DFT results

compound & symmetry & case & functional & remark & result \\
\hline
Al3 Au1 Y4 & P4/mmm & (110) facet, 7.6 Å film & HSE06 & - & density of states within about 0.2 eV of the Fermi energy 0.688 states/eV per atom \\
manganese disilicide & - & (001)-oriented film, about 15 Å thick & HSE06 & - & density of states within about 0.2 eV of the Fermi energy 0.210 states/eV per atom; spin polarisation in the vicinity of the Fermi level -34.86 %; largest on-site spin moment 2.803 Bohr magnetons \\
Be2 Ru1 & P6$_{3}$/mmc & (10$\bar{1}$0) facet, 3.7 Å film & HSE06 & - & density of states within about 0.2 eV of the Fermi energy 0.384 states/eV per atom \\
YNiGe3 & Cmmm & (100) surface, 8.1 Å film & LDA & - & density of states within about 0.2 eV of the Fermi energy 0.505 states/eV per atom \\
Ta8 Zn1 & - & (110)-oriented film, about 14 Å thick, with Zr for the outermost Ta & r2SCAN & - & density of states within about 0.2 eV of the Fermi energy 1.117 states/eV per atom \\
Ag1 In4 Rh5 & P4/mmm & - & HSE06 & - & density of states within about 0.2 eV of the Fermi energy 0.240 states/eV per atom \\
Pt6 Zn5 Zr1 & Cmmm & (010) facet, 12.0 Å film & HISS & - & density of states within about 0.2 eV of the Fermi energy 0.331 states/eV per atom \\
C2 Nb4 Sn1 Zn1 & P$\bar{6}$m2 & (11$\bar{2}$0) facet, 4.8 Å film & r2SCAN+D3(BJ) & - & density of states within about 0.2 eV of the Fermi energy 0.468 states/eV per atom \\
Mo1 P2 V1 & P$\bar{3}$m1 & - & PBEsol & - & density of states within about 0.2 eV of the Fermi energy 0.438 states/eV per atom; mean Fermi speed 3.992 10⁵ m/s; polycrystalline shear modulus in the Voigt-Reuss-Hill approximation 151.7 GPa; E$_{VRH}$ 368.0 GPa; C$_{11}$ 327.0 GPa; C$_{12}$ 109.0 GPa \\
L21 HfNi$_{2}$Sn & - & - & TM & - & density of states within about 0.2 eV of the Fermi energy 0.522 states/eV per atom; mean Fermi speed 3.921 10⁵ m/s \\
N1 Ta1 V1 & P3m1 & (11$\bar{2}$0) facet, 6.0 Å film & PBEsol & - & density of states within about 0.2 eV of the Fermi energy 0.878 states/eV per atom \\
CoNi2Cu & P4/mmm & - & HSE06 & doubtful: the cells may be in different spin or electronic states, so their differences needn't come from the stated change & density of states within about 0.2 eV of the Fermi energy 0.268 states/eV per atom; spin polarisation in the vicinity of the Fermi level -28.75 %; largest on-site spin moment 2.245 Bohr magnetons \\
PtCu4 & - & (001) film, about 7 Å thick, with Ag for the outermost Cu & HSEsol & - & density of states within about 0.2 eV of the Fermi energy 0.266 states/eV per atom \\
La2Rh2Bi & - & (100) film, about 8 Å thick (on the ordered crystal's own axes) & PBEsol & doubtful & density of states within about 0.2 eV of the Fermi energy 0.413 states/eV per atom \\
Sc3NiAl5 & P-62m & (10-10) surface, 5.8 Å film & LDA & - & density of states within about 0.2 eV of the Fermi energy 1.045 states/eV per atom \\
La1 Mg1 Si2 & I4$_{1}$/amd & (110) facet, 7.6 Å film & vdW-DF & doubtful & density of states within about 0.2 eV of the Fermi energy 0.362 states/eV per atom \\